Crystal, Symmetry, System, Functional, Remark, Result
diamond-cubic Ge, Fd-3m, "lithium–aluminum complex (Liᵢ–Al_Ge), at the measured lattice, charge 0, C3v symmetry, atom: the defect's Al, with 4 Ge and 1 Li as neighbours", DFT (r2SCAN), -, highest single-atom vibrational wavenumber with all other atoms frozen 392 cm⁻¹; second-highest vibrational wavenumber from the single-atom partial Hessian (all other atoms frozen) 300 cm⁻¹; lowest principal Einstein frequency of the atom with the rest of the lattice held fixed 300 cm⁻¹
"BaTiO₃/BaSnO₃ superlattice (perovskite structure, (111) orientation)", -, "period: 2 + 2 cation planes, stress: zero, space group: R-3m", r²SCAN+rVV10, not checked against measurements; its symmetry isn't settled, maximum deviation of oxygen from its ideal crystallographic position 0.07 Å
diamond cubic Si, Fd-3m, "Au on Si's site next to In on Si's site, in its lowest form at each charge", DFT (r2SCAN), the spin is unsure, "algebraically smallest eigenvalue of Pij, the elastic dipole tensor, in the 0 charge state (positive if the crystal expands) 1.4 eV; median of the three elastic dipole tensor eigenvalues for the defect with charge 0 (positive when the crystal tends to expand) 12.2 eV; P1 in the 0 charge state (elastic dipole principal values ordered P1 ≥ P2 ≥ P3, positive for dilatation of the crystal) 12.2 eV"
gaseous SnCl3(OiPr), -, name: trichloro(isopropoxo)tin, binary-encounter-Bethe (BEB) theory on G0W0 levels//ωB97X-D3(BJ), not checked against measurements, electron-impact total ionization cross section (TICS) at 12 eV 0.130 Å²; electron-impact total ionization cross section (TICS) at 15 eV 2.50 Å²; electron-impact total ionization cross section (TICS) at 20 eV 8.02 Å²; electron-impact total ionization cross section (TICS) at 30 eV 15.8 Å²; electron-impact total ionization cross section (TICS) at 50 eV 22.1 Å²; electron-impact total ionization cross section (TICS) at 70 eV 23.3 Å²